Computed values

formula  system  functional  remark  result
α-quartz SiO2  As substitutional on Si complexed with a C substitutional on Si, q = +1, point group C1  HSE06 at r2SCAN's lattice  -  average distance between the defect C atom and 3 neighboring O atoms 1.277 Å
amorphous Ga-Zn-O with Ga:Zn = 1:5  Zn atom (neighbours O at 1.88, 1.96, 2.09 and 2.15 Å; nearest metal Zn at 2.66 Å; 4.24 Å from the defect) at interstitial H (charge 0; as H on metal; nearest metals Zn at 1.7 Å, Zn at 1.8 Å, Zn at 2.4 Å, Zn at 2.7 Å and Zn at 3.4 Å)  LAK on r2SCAN geometries  a learned potential made the glass; the structure isn't a minimum in HSE06; this form is never the stable one in HSE06  site-projected s spin magnetisation (PAW sphere) -0.002 electrons; spin-up minus spin-down p occupancy of the atom's PAW sphere 0.003 electrons; spin-up minus spin-down d occupation in the atom's PAW sphere 0.009 electrons